We ran r2SCAN+rVV10 on the band of the torsion of OH bonded to Hf (mixed with the motion of the slab's own bonds; one mode per cell) at the reacting site before the step O-H* + Si2Cl6 → O-Si(SiCl3)Cl2* + HCl (SiCl3 = trichlorosilyl) on hydroxylated (1̄11) face of monoclinic-phase HfO₂ with singly coordinated OH at 2.3 nm⁻² and bridging OH at 2.3 nm⁻² (1.3 nm² cell) (remark: not checked against measurements; less sure, as it couples to atoms that were held) and found that its I_IR per cell (E ⊥ surface) is 21 km/mol.

When the band of the bend of OH bonded to In and Si (one mode per cell) at the reacting site after the step O-SiMe3* + InMe3 → O-InMe2* + SiMe4 (earlier: SiMe3(NMe2) binds at O-H and loses NMe2 as HNMe2) on Q³ α-cristobalite SiO₂(101) surface (4.9 SiOH nm⁻²) (1.6 nm² cell) is calculated with rev-vdW-DF2 (remark: not checked against measurements; the product may have lower forms), the I_IR per cell (E ⊥ surface) is 44 km/mol.